First-principles data

With r²SCAN, we obtain for monoclinic InCaGe (space group C2/m, no. 12) an average distance from the Ca site to its 12 nearest neighbors of 3.380 angstrom.